DFT results

Crystal  Space group  Functional  Result
PtLaSb  P6₃/mmc  r2SCAN+rVV10  unscreened Drude plasma frequency ħω_p 1.82 eV; lowest principal unscreened plasma frequency 1.54 eV; lowest-energy plasmon 12.76 eV; fraction of incident sunlight absorbed by an opaque specimen 53 %; daylight transmission at 10 nm thickness 31 %; hyperbolic bandwidth 0.00 eV
Zr8O2N  P-3m1  r2SCAN  g(E_F) 0.80 per eV per atom
Al₂Au₈Sc  C2/m  r2SCAN  V_zz(Sc) 1.13 ×10²¹ V/m²; Sc quadrupolar asymmetry parameter η_Q 0.39; absolute value of eQV_zz/h at the scandium nucleus 5.99 MHz; highest Sc NQR frequency 1.26 MHz; V_zz(Al) 1.04 ×10²¹ V/m²; Al quadrupolar asymmetry parameter η_Q 0.05
Zn₄Ni₅Cr  P4/mmm  r2SCAN  average Bader charge of Cr 0.68 e; average Bader charge of Ni -0.31 e; average Bader charge of Zn 0.22 e
Pd₃K₂S₄  Fddd  r2SCAN  G-modulus 10.4 GPa; modulus of elasticity 27.8 GPa; Poisson's ratio 0.34; D_calc 4.13 g cm⁻³; bulk modulus 25.3 GPa; universal elastic anisotropy (A_U) 0.68
AgNa₂RbBr₄  Cmcm  HSE06  calculated lowest direct bandgap 4.16 eV; calculated band-gap energy (incl. SOC) 4.09 eV
Cs2LiYbI6  Fm-3m  r2SCAN+rVV10  formation enthalpy -1.58 eV atom⁻¹
ordered LiIn₀.₅Ga₀.₅Te₂  I4̄  r2SCAN+rVV10 shifted to the HSE06 gap  calculated onset energy in excess of the band gap E_g 0.10 eV; direct absorption onset at α = 10 μm⁻¹ 2.92 eV; optical absorption coefficient for vertical transitions at a wavelength of 589 nm 0.00 per μm; ideal solar cell efficiency for a 0.5 μm thick absorber with direct absorption only 11.3 %
ZrAgZnSn  Pmmm  r2SCAN  formation enthalpy -0.28 eV atom⁻¹
ZnCuSe₂  Pmn2₁  r2SCAN  absolute value of eQV_zz/h at the zinc nucleus 0.926 MHz; highest Zn NQR frequency 0.271 MHz
Rb₂GeP₂  Ibam  r2SCAN+rVV10  absolute value of eQV_zz/h at the germanium nucleus 7.04 MHz; highest Ge NQR frequency 1.14 MHz; V_zz(P) -8.72 ×10²¹ V/m²; P quadrupolar asymmetry parameter η_Q 0.86
SnAg₂K₂Te₄  Fmm2  r2SCAN+rVV10  formation enthalpy -0.59 eV atom⁻¹